Simulation summary

formula; case; method; remark; activation energy from the adsorbed reactant [eV]
elementary step *H2O2 → 2 *OH on Rh(111) in the presence of 9.9 preadsorbed CO species per nm²; slab area 1.01 × 10⁻¹⁴ cm² per cell; RPBE//rev-vdW-DF2; the reactant is unbound in this method, so this means little; 0.31